DFT results

compound & symmetry & functional & result \\
\hline
Hf6 In2 N1 & P-3m1 & r²SCAN & net magnetization 0.084 T; degree of spin polarisation at the Fermi energy -30 % \\
SrPb2NpO6 & R3 & r²SCAN+U & net magnetization 0.070 T \\
Cl1 Eu1 O3 Ti1 & C2/m & r²SCAN & net magnetization 0.76 T \\
Ge2 Ir1 La5 N1 & Cmc21 & r²SCAN & net magnetization 0.031 T; degree of spin polarisation at the Fermi energy 35 % \\